DFT results

Task: estimate the r²SCAN shifted to the HSE06 gap result for TbCoH4 (Cmcm).
Answer: long-wavelength refractive index 2.92, ε_∞ 8.54, refractive index at a wavelength of 589 nm 3.45, zero-frequency electronic birefringence Δn(0) 0.071, birefringence value (Δn) at λ = 589 nm 0.307 and absorption threshold for vertical transitions at α = 1 μm⁻¹ 2.04 eV

Task: estimate the r²SCAN shifted to the HSE06 gap result for LiNiScSi (#216).
Answer: long-wavelength refractive index 4.23, ε_∞ 17.9, refractive index at a wavelength of 589 nm 4.66, absorption threshold for vertical transitions at α = 1 μm⁻¹ 1.35 eV, computed optical absorption onset relative to E_g 0.40 eV and absorption threshold for vertical transitions at α = 10 μm⁻¹ 1.40 eV

Task: estimate the r²SCAN+U+rVV10 shifted to the HSE06 gap result for AgBr6FeRb2 (#225).
Answer: long-wavelength refractive index 2.24, ε_∞ 5.02, refractive index at a wavelength of 589 nm 3.06, absorption threshold for vertical transitions at α = 1 μm⁻¹ 2.17 eV, computed optical absorption onset relative to E_g 0.66 eV and absorption threshold for vertical transitions at α = 10 μm⁻¹ 2.22 eV

Task: estimate the r²SCAN shifted to the HSE06 gap result for H3MgRb (#166).
Answer: long-wavelength refractive index 1.74, ε_∞ 3.01, refractive index at a wavelength of 589 nm 1.78, zero-frequency electronic birefringence Δn(0) 0.013, birefringence value (Δn) at λ = 589 nm 0.016 and Abbe coefficient 25

Q: What does r²SCAN shifted to the HSE06 gap give for F4RhTl (#15)?
A: The long-wavelength refractive index is 1.98, the ε_∞ is 3.93, the refractive index at a wavelength of 589 nm is 2.08, the zero-frequency electronic birefringence Δn(0) is 0.123, the birefringence value (Δn) at λ = 589 nm is 0.192 and the Abbe coefficient is 9.4.

Q: What does r²SCAN+U shifted to the HSE06 gap give for CaNi2O4 (#15)?
A: The long-wavelength refractive index is 2.35, the ε_∞ is 5.51, the refractive index at a wavelength of 589 nm is 2.54, the zero-frequency electronic birefringence Δn(0) is 0.251, the birefringence value (Δn) at λ = 589 nm is 0.309 and the absorption threshold for vertical transitions at α = 1 μm⁻¹ is 2.67 eV.

Task: estimate the r²SCAN shifted to the HSE06 gap result for KO12Ta3Te2 (#57).
Answer: long-wavelength refractive index 2.04, ε_∞ 4.18, refractive index at a wavelength of 589 nm 2.10, zero-frequency electronic birefringence Δn(0) 0.102, birefringence value (Δn) at λ = 589 nm 0.113 and Abbe coefficient 27

Q: What does r²SCAN+rVV10 shifted to the HSE06 gap give for C9H10HoN3O9 (#2)?
A: The long-wavelength refractive index is 1.74, the ε_∞ is 3.03, the refractive index at a wavelength of 589 nm is 1.79, the zero-frequency electronic birefringence Δn(0) is 0.353, the birefringence value (Δn) at λ = 589 nm is 0.407 and the Abbe coefficient is 22.

Q: What does r²SCAN+rVV10 shifted to the HSE06 gap give for Sn3GeTe4 (R3m)?
A: The long-wavelength refractive index is 6.15, the ε_∞ is 37.8, the refractive index at a wavelength of 589 nm is 4.43, the zero-frequency electronic birefringence Δn(0) is 0.178, the birefringence value (Δn) at λ = 589 nm is 0.550 and the absorption threshold for vertical transitions at α = 1 μm⁻¹ is 0.53 eV.

Task: estimate the r²SCAN+rVV10 shifted to the HSE06 gap result for NaOsCl6 (P42/m).
Answer: long-wavelength refractive index 2.14, ε_∞ 4.58, refractive index at a wavelength of 589 nm 2.44, zero-frequency electronic birefringence Δn(0) 0.029, birefringence value (Δn) at λ = 589 nm 0.138 and absorption threshold for vertical transitions at α = 1 μm⁻¹ 2.35 eV

Task: estimate the r²SCAN+rVV10 shifted to the HSE06 gap result for S3SrTh (#62).
Answer: long-wavelength refractive index 2.45, ε_∞ 5.98, refractive index at a wavelength of 589 nm 2.59, zero-frequency electronic birefringence Δn(0) 0.012, birefringence value (Δn) at λ = 589 nm 0.002 and Abbe coefficient 13

Task: estimate the r²SCAN+rVV10 shifted to the HSE06 gap result for C14H10FNO2 (P21).
Answer: long-wavelength refractive index 1.87, ε_∞ 3.51, refractive index at a wavelength of 589 nm 1.96, zero-frequency electronic birefringence Δn(0) 0.534, birefringence value (Δn) at λ = 589 nm 0.634 and Abbe coefficient 13

Task: estimate the r²SCAN shifted to the HSE06 gap result for C2MgO4 (#14).
Answer: long-wavelength refractive index 1.67, ε_∞ 2.78, refractive index at a wavelength of 589 nm 1.69, zero-frequency electronic birefringence Δn(0) 0.253, birefringence value (Δn) at λ = 589 nm 0.265 and Abbe coefficient 48

Q: What does r²SCAN shifted to the HSE06 gap give for TlReO4 (P21/c)?
A: The long-wavelength refractive index is 2.04, the ε_∞ is 4.17, the refractive index at a wavelength of 589 nm is 2.11, the zero-frequency electronic birefringence Δn(0) is 0.029, the birefringence value (Δn) at λ = 589 nm is 0.039 and the Abbe coefficient is 22.

Task: estimate the r²SCAN+rVV10 shifted to the HSE06 gap result for Br6KLaRb2 (#14).
Answer: long-wavelength refractive index 1.67, ε_∞ 2.79, refractive index at a wavelength of 589 nm 1.70, zero-frequency electronic birefringence Δn(0) 0.007, birefringence value (Δn) at λ = 589 nm 0.007 and Abbe coefficient 37

Q: What does r²SCAN shifted to the HSE06 gap give for beta-Zn2V2O7 (C2/m)?
A: The long-wavelength refractive index is 2.18, the ε_∞ is 4.75, the refractive index at a wavelength of 589 nm is 2.28, the zero-frequency electronic birefringence Δn(0) is 0.108, the birefringence value (Δn) at λ = 589 nm is 0.107 and the Abbe coefficient is 16.

Task: estimate the r²SCAN+U+rVV10 shifted to the HSE06 gap result for Cl6CsHoMn (#149).
Answer: long-wavelength refractive index 1.65, ε_∞ 2.71, refractive index at a wavelength of 589 nm 1.67, zero-frequency electronic birefringence Δn(0) 0.005, birefringence value (Δn) at λ = 589 nm 0.006 and Abbe coefficient 42

Q: What does r²SCAN+rVV10 shifted to the HSE06 gap give for Cl6CsPbPd (#5)?
A: The long-wavelength refractive index is 1.93, the ε_∞ is 3.73, the refractive index at a wavelength of 589 nm is 2.07, the zero-frequency electronic birefringence Δn(0) is 0.060, the birefringence value (Δn) at λ = 589 nm is 0.040 and the absorption threshold for vertical transitions at α = 1 μm⁻¹ is 2.45 eV.

When GeSe (Pnma) is measured, the refractive index is 4.25 (at 589 nm).
Q: What does r²SCAN shifted to the HSE06 gap give for GeSe (#59)?
A: The long-wavelength refractive index is 4.90, the ε_∞ is 24.0, the refractive index at a wavelength of 589 nm is 5.98, the zero-frequency electronic birefringence Δn(0) is 1.749, the birefringence value (Δn) at λ = 589 nm is 2.208 and the absorption threshold for vertical transitions at α = 1 μm⁻¹ is 0.63 eV.

Q: What does r²SCAN+rVV10 shifted to the HSE06 gap give for BiLaS3 (#11)?
A: The long-wavelength refractive index is 3.05, the ε_∞ is 9.27, the refractive index at a wavelength of 589 nm is 3.48, the zero-frequency electronic birefringence Δn(0) is 0.043, the birefringence value (Δn) at λ = 589 nm is 0.123 and the absorption threshold for vertical transitions at α = 1 μm⁻¹ is 2.27 eV.

Q: What does r²SCAN+rVV10 shifted to the HSE06 gap give for C21H18O7 (P1)?
A: The long-wavelength refractive index is 1.94, the ε_∞ is 3.78, the refractive index at a wavelength of 589 nm is 2.24, the zero-frequency electronic birefringence Δn(0) is 0.780, the birefringence value (Δn) at λ = 589 nm is 1.358 and the absorption threshold for vertical transitions at α = 1 μm⁻¹ is 2.52 eV.

Q: What does r²SCAN+rVV10 shifted to the HSE06 gap give for C17H19NO2S (#9)?
A: The long-wavelength refractive index is 1.80, the ε_∞ is 3.24, the refractive index at a wavelength of 589 nm is 1.87, the zero-frequency electronic birefringence Δn(0) is 0.289, the birefringence value (Δn) at λ = 589 nm is 0.389 and the Abbe coefficient is 13.

Q: What does r²SCAN+U shifted to the HSE06 gap give for FeMn2O18Ta6 (#12)?
A: The long-wavelength refractive index is 2.25, the ε_∞ is 5.04, the refractive index at a wavelength of 589 nm is 2.35, the zero-frequency electronic birefringence Δn(0) is 0.045, the birefringence value (Δn) at λ = 589 nm is 0.033 and the absorption threshold for vertical transitions at α = 1 μm⁻¹ is 3.03 eV.

Task: estimate the r²SCAN+rVV10 shifted to the HSE06 gap result for BaSe4SrTi (#11).
Answer: long-wavelength refractive index 2.43, ε_∞ 5.92, refractive index at a wavelength of 589 nm 2.67, zero-frequency electronic birefringence Δn(0) 0.028, birefringence value (Δn) at λ = 589 nm 0.072 and absorption threshold for vertical transitions at α = 1 μm⁻¹ 2.71 eV